DFT results

Task: estimate the r2SCAN+rVV10 result for the orthorhombic Mo2C(010)/cubic Fe4N(111) interface.
Answer: work of separation 4.70 J/m², shortest distance across 2.02 Å and contact potential -0.342 eV

Task: estimate the r2SCAN+rVV10 result for Fm-3m MgO(100) on Fd-3m C(100), fit 3.
Answer: shortest distance across 1.46 Å

Task: estimate the r²SCAN result for Y3Si5 on Cd2SeTe(110).
Answer: interface energy -0.311 J/m²

Q: What does r²SCAN give for Hf3Ni on HfSiO4 (remark: a learned potential made the glass; this method failed a lab check: effective work function on HfO₂)?
A: The effective work function is 4.02 eV.